compound & symmetry & case & functional & remark & ionisation energy by DD-RSH-CAM [eV] & electron affinity by DD-RSH-CAM [eV] \\
\hline
Zn3(AsO4)2 & P21/c & (011) surface & DD-RSH-CAM, as a correction to r2SCAN & - & 10.62 & 3.90 \\
Ba2 Cl2 Hg1 O2(001) surface & C2/m & against: GaAs & DD-RSH-CAM, as a correction to r2SCAN+rVV10 & - & 7.55 & 0.75 \\
Bi2 O6 Te1(131) surface & Cmce & - & DD-RSH-CAM, as a correction to r2SCAN+rVV10 & about 1.8 eV less on a face of like energy; the crystal distorts in a learned potential & 7.92 & 4.09 \\
MgAlON & Pca21 & (010) surface, against: water & DD-RSH-CAM, as a correction to r2SCAN & - & 5.58 & -0.07 \\
O7 Ta2 Zn2(021) surface & C2/m & atoms: as cut & DD-RSH-CAM, as a correction to r2SCAN & - & 10.90 & 4.09 \\
B3 O6 Sb1(001) surface & C2 & - & DD-RSH-CAM, as a correction to r2SCAN & - & 8.68 & 1.66 \\
ScAlN2 & Pmc21 & (110) surface & DD-RSH-CAM, as a correction to r2SCAN & - & 5.43 & 0.73 \\
Ag2 Cd1 S3 Se1 Sn1(111) surface & Cm & - & DD-RSH-CAM, as a correction to r2SCAN+rVV10 & a learned potential puts a cut that couldn't be used 0.15 J/m² lower & 6.35 & 4.86 \\